Simulation summary

Crystal & Symmetry & System & Theory & Computed band gap [eV] \\
\hline
La2YAlO6 & R-3 & - & PBEsol & 4.34 \\
Pb3CdTe4 & Cmmm & - & HSE12s+SOC & 0.00 \\
pyrite-type GeN$_2$ & - & at p = 20 GPa & AM05 & 3.18 \\
trigonal ordered Ga$_{0.625}$Sc$_{0.375}$N & P3m1, no. 156 & using the Ga$_5$Al$_3$N$_8$ cell parameters & evGW0@PBEsol & 4.32 \\
rhombohedral ordered Ga$_{0.4}$Al$_{0.6}$As & R3m, no. 160 & - & HSE06 & 1.98 \\
rhombohedral ordered HgSe$_{0.75}$Te$_{0.25}$ & R3m, no. 160 & (11$\bar{2}$0) biaxial strain, ε = -2.4% & SCAN & 0.00 \\
trigonal HfMoS$_3$Te & P3m1, no. 156 & at p = 1 GPa & HSE12s & 0.00 \\
rhombohedral ordered Mg$_{0.5}$Cd$_{0.5}$Te & R3m, no. 160 & -1% [0001] uniaxial strain & r²SCAN0 & 3.11 \\
PdAu3N & Pm-3m & - & HSE06 & 0.00 \\
As3BiKRb3Sr4 & #107 & - & r2SCAN & 1.20 \\
β-dialuminium titanium pentaoxide & - & - & DD-r²SCANH & 5.94 \\
cubic CsPN$_2$ & Fd$\bar{3}$m, no. 227 & - & MN12-SX & 4.59 \\